Simulation summary

compound	case	functional	remark	¹⁷O quadrupolar coupling constant C_Q [MHz]
a-InGaZnO4 (low density, 4.75 g/cc)	O atom (bonded to 2 In and 1 Ga; 3.24 Å from the defect) at interstitial H (charge -1; as a hydroxyl; nearest metals Zn at 2.6 Å, In at 2.7 Å, Ga at 2.7 Å, Zn at 2.8 Å and Ga at 2.9 Å)	LAK on r2SCAN geometries	such values missed their lab check; a learned potential made the glass; metals trap two of the electrons, and in HSE06 such forms are almost never as stable as charge +1; includes a lasting rearrangement of the glass	4.26